formula	symmetry	case	functional	remark	result
diamond (carbon)	-	$\mathrm{V_{C}}$-mediated $\mathrm{Te_{C}}$ diffusion, path: the lowest for long-range travel, charge 0	GGA-PBEsol	depends on the cell's size; the same calculation in r2SCAN missed its lab check	migration volume ΔV$_{m}$ = ∂E$_{m}$/∂P 3.1 Å3; minimum ∂E$_{m}$/∂ε$_{biax}$ over orientations, (001) plane, tensile strain positive -422 meV/%; biaxial strain sensitivity of the activation energy for migration, (001) plane, tension positive, signed maximum over orientations 84 meV/%; min. dE_m/dε over orientations (uniaxial stress ∥ [110], tensile ε > 0) -341 meV/%; (∂E$_{m}$/∂ε)_max over orientations, uniaxial stress along [110], tension positive 366 meV/%
rhombohedral lanthanum aluminate	R$\bar{3}$c	point defect $\mathrm{Cu_{Al}}$, N↑ − N↓ equivalent to 2 μB at q = 0 and 1 μB at q = -1	HSE06 + one-dimensional multiphonon theory	other routes probably dominate; such values missed their lab check badly, and real capture can be far faster	σ$_{p}$ (direct multiphonon, 300 K, q = -1) 2.6e-17 cm²; σ$_{p}$ (direct multiphonon, 150 K, q = -1) 2e-17 cm²; σ$_{p}$ (direct multiphonon, 450 K, q = -1) 4.6e-17 cm²; hole capture coefficient C$_{p}$ at 300 K by direct multiphonon capture, initial charge state -1 1.9e-10 cm³/s; activation energy of the hole capture cross section near 300 K for charge state -1 0.03 eV
gas-phase dissociative electron attachment e⁻ + GeMe2(OMe)2 → GeMe2(OMe)⁻ + OCH3	-	-	CCSD(T)//ωB97X-D3(BJ)	not checked against measurements	reaction threshold energy from thermochemistry at 0 K 2.62 eV
zinc-blende gallium arsenide	F$\bar{4}$3m	$\mathrm{O_{As}}$–$\mathrm{Be_{Ga}}$ complex, charge 0, atom: Be with 3 As at 2.21 Å, part of the defect	PBEsol ΔSCF on r2SCAN geometries	such values missed their lab check, which had only other elements; one k-point can split like atoms by about 0.3 eV; less sure, as charge may have moved towards the hole	Be 1s core-level shift with respect to Be_Ga in the -1 charge state 0.66 eV
amorphous In-Ga-Zn-O (In:Ga:Zn = 1:1:4)	-	O atom (bonded to 1 In, 1 Ga and 1 Zn; 3.57 Å from the defect) at an O vacancy (charge +2; the missing O was bonded to 1 In and 2 Zn; nearest metals Zn at 1.9 Å, Zn at 2.2 Å, Zn at 2.6 Å, In at 3.0 Å and In at 3.4 Å)	HSE06 on r2SCAN geometries	such values missed their lab check; a learned potential made the glass	¹⁷O quadrupole coupling C_Q (eQV_zz/h) 4.34 MHz
non-crystalline HfO$_{2}$ layer over a non-crystalline InGa$_{3}$Zn$_{2}$O$_{8}$ underlayer	-	O atom (bonded to 1 N at 1.49 Å, 1 Ga at 1.91 Å and 1 Zn at 2.19 Å; bonded to the added N; 6.0 Å into the amorphous InGa3Zn2O8 from the other interface) at an O vacancy with added N (charge +1; 6.7 Å into the amorphous InGa3Zn2O8 from the interface) in a stack	r2SCAN ΔSCF on HSE06 geometries	atoms' shifts narrowly missed their lab check; one small model of the interface; includes a wider rearrangement of the stack	O 1s CLS vs. mean BE inside defect-free a-InGa$_{3}$Zn$_{2}$O$_{8}$ 2.02 eV
Ta$_{2}$NiSe$_{7}$	C2/m	r²SCAN meta-GGA geometry, axes labelled c, a, b from longest to shortest	LAK + Boltzmann transport with a constant relaxation time	the same calculation in r2SCAN missed its lab check on Hall coefficients for a constant mean free path; without dispersion, so weakly bound layers or chains may lie too far apart; its Fermi surface is small, so slight doping could change this greatly; so anisotropic that a polycrystal's value can lie far from the mean	ordinary Hall coefficient R$_{0}$ in the weak-field limit at 295 K, averaged over directions (negative for electron-like carriers) 53.4 ×10⁻¹⁰ m³/C
MgZnO$_{2}$, Pmc2₁ phase, with 12.5% of Zn replaced by Sb (2.6 × 10^21 cm^-3)	-	ordered-alloy crystal, periodically repeated neutral dopant, fixed undoped r2SCAN cell, mirror-only (m) site, no spin–orbit coupling	TASK on r2SCAN geometries	not checked against measurements; the host is distorted throughout the cell; another form is close in energy, and other methods may prefer it	calculated band centre of the majority-spin Sb p impurity band in the band gap above the VBM 3.31 eV; calculated minimum energy of the majority-spin Sb p impurity band in the band gap, measured from the valence-band edge 3.09 eV; calculated upper edge of the majority-spin Sb p in-gap level relative to the VBM 3.44 eV; occupation of the majority-spin Sb-p level between the VBM and CBM 100 %; share on Sb of the majority-spin Sb p level in the gap 52 %
acid hydrolysis of the Si–Br bond in Si(SiH$_{3}$)$_{3}$–Br (a cluster model of halogen-etched silicon) by H$_{3}$O⁺ in aqueous solution	-	2 additional explicit water molecules, 1 M etchant, associative mechanism	PBE0-D3(BJ)/SMD//B3LYP-D4	this method missed its lab check; no saddle was found, so a constrained structure stands in for it; probably too high, as the hydronium must stay beside the bond	Gibbs energy at 25 °C of the second transition state, where the silicon–bromine bond breaks, referenced to infinitely separated reactants 81.9 kJ mol⁻¹
bixbyite In$_{2}$O$_{3}$(111) with a bridging hydroxyl coverage of 3.4 OH/nm²	-	reaction O-GaCl2* + H2O → O-GaCl(OH)* + HCl (co-reactant's ligand exchange; following O-H* + GaCl3 → O-GaCl2* + HCl; the grafted Ga is bonded to one O and one OH of the surface), 1.78 nm² surface cell	transition-state theory on rev-vdW-DF2//r2SCAN+rVV10	r2SCAN+rVV10 missed its lab check on barriers; a lower path may exist; the barrier may be largely the molecule's release from another site; the products lie above the transition state	log10 of the rate coefficient in s⁻¹ for crossing the barrier out of the adsorbed state at 400 °C 5.5
α-quartz GeO2	P3121	Y on Ge's site next to interstitial H, charge 0, C1 symmetry, local vibrational mode: the highest of 4, mainly a stretch of O-H	HSE06 at r2SCAN's lattice	-	harmonic mode frequency ω (72-site supercell, Brillouin zone sampled at one point) 3440 cm^-1
hexagonal gallium nitride	-	$\mathrm{Si_{Ga}}$–$\mathrm{Ca_{Ga}}$ complex, charge +1, spin 1/2, about C1 symmetry, nucleus: Ga with 4 N at 1.94 to 1.95 Å, 3.38 Å from the atom with the most spin	HSE	the isotropic part lacks core polarization	⁶⁹Ga A-tensor eigenvalue of least magnitude -10.4 MHz; gallium-69 hyperfine parameter along the principal axis of second-strongest coupling -11.8 MHz; largest-magnitude principal value of the ⁶⁹Ga hyperfine tensor -12.3 MHz
bare wurtzite ZnO(10-10)	-	reacted HBr (split into Br (on Zn) and H (on O)), coverage 0.75 per nm²	r2SCAN on r2SCAN+rVV10 geometries	other products may be lower	vacuum level (VL) shift due to the adsorbate, referenced to the adsorbate-free surface 0.10 eV
gaseous MnOF2	-	name: difluorooxomanganese	binary-encounter-Bethe (BEB) theory on G0W0 levels//ωB97X-D3(BJ)	not checked against measurements	maximum total EI cross section 7.08 Å²; position of the maximum in the electron ionisation cross-section 116 eV
clean InP(110) slab	-	surface In atom (bonded to 3 P, and to Ru of the adsorbate; 0.2 Å below the adsorbate-free surface's top heavy atom) beside reacted RuO4 (split into O3Ru (on In and P) and O (on In and P)), adsorbed at an areal density of 0.68/nm²	HSE06 ΔSCF on r2SCAN+rVV10 geometries	its lab check passed, but had no case like this; its calibration, in a metal, may not carry over; other products may be lower	In 3d5/2 binding energy (referenced to the vacuum level of the adsorbate-free surface, calibrated to one measured line) 448.77 eV
Rh(cod)Cp adsorbed on Rh(100)	-	cod: 1,5-cyclooctadiene	detailed balance with unit sticking on rev-vdW-DF2	this method missed its lab check on binding energies	log10(k$_{d}$/s⁻¹) for desorption at 200 °C -3.4; log10(k$_{d}$/s⁻¹) for desorption at 300 °C 0.2; log10(k$_{d}$/s⁻¹) for desorption at 400 °C 2.7
4H-SiC(0001), with one OH on each top Si atom	-	ordered monolayer of the aminosilane C16H37NSi (O-H* + R-SiMe2(NMe2) → O-SiMe2R* + HNMe2, R = dodecyl), 2.04 molecules per nm², 1 per cell	rev-vdW-DF2	this kind of calculation missed its lab check; on the hexagonally stacked one of this polytype's two terraces; such changes were mostly too negative; the uncoated slab has two close forms, which differ in work function	work function shift relative to the uncoated surface, from the vacuum potential step in the absence of band bending 0.06 eV
Si diffusion along the Σ5 (001) twist grain boundary in bcc Mo	-	-	GGA-PBEsol	the same calculation in r2SCAN missed its lab check	energy penalty for substitutional occupancy by Si relative to its most stable state there 0.00 eV; energy difference between the substitutional Si–vacancy pair on Mo sites and the most stable state of Si there 1.45 eV; ΔE of the Si interstitial or interstitialcy vs. the most stable Si configuration there 1.15 eV
BP	F-43m	In on B's site at the B core of the 30° Shockley partial, Burgers vector 1/6⟨112⟩, line along ⟨110⟩, glide plane (111), core structure: glide set, with its core atoms paired along the line, one defect per 12.8 Å of line	r²SCAN	this method missed its lab check in Si	defect–dislocation interaction energy at defect charge q = 0, with attraction counted as positive 1.27 eV
bulk CuCl	F-43m	etch reaction CuCl(s) + pyridine(g) → CuCl(py)(g) (py = pyridine)	rev-vdW-DF2//r2SCAN+rVV10	only r2SCAN+rVV10 has a lab check's verdict	ΔE$_{rxn}$ per atom removed (overall reaction) 0.12 eV
dissociation of adsorbed PtF$_{2}$ into adsorbed PtF and F on Pt(111)	-	-	r2SCAN+rVV10//rev-vdW-DF2	the same calculation in rev-vdW-DF2 missed its lab check	E$_{a}$ from the adsorbed reactant 0.45 eV
Ru(0001) surface with a 1/4 ML p(2×2) oxygen adlayer in hcp hollow sites	-	Cl atom (bonded to Si, and to Ru of the surface) of intact adsorbed SiMeCl3, adsorbed at an areal density of 0.99/nm²	RPBE ΔSCF on r2SCAN+rVV10 geometries	not checked against measurements; at best metastable, as a reacted form is lower	core-level Cl 2p3/2 binding-energy shift (relative to Cl bonded to Si in gaseous SiMeCl3, after adding the adsorbate-free surface's work function) -1.17 eV
non-crystalline InGaZnO$_{4}$ with OH, rearranged, then with added HCl at an areal density of 5.2 nm⁻²	-	recoil ejection of H2O from the surface, H$_{2}$O kicked as a whole along the outward surface normal, no covalent bonds to the surface, O 1.08 Å below the highest atom, 1.16 nm² cell, 0 K	PBEsol on r2SCAN geometries	not checked against measurements; a learned potential made the glass	energy to remove a neutral H$_{2}$O fragment to infinity without any relaxation 1.26 eV
reaction Ni(Me-amd)2* → Ni(CH3NC(CH3)NCH2)(Me-amd)* + H* on Al/Ni-terminated NiAl(110) precovered with 7.3 CH3 per nm²	-	1.64 nm² cell, Me-amd: N,N'-dimethylacetamidinate	r2SCAN+rVV10//rev-vdW-DF2	the same calculation in rev-vdW-DF2 missed its lab check on clean surfaces' barriers; the barrier may be far too high, as the path may not begin at the reactant's lowest pose; the surface itself rearranges; the layer rearranges into a higher form than its reference, and a lower one may exist	transition-state energy relative to the gas-phase reactant 0.21 eV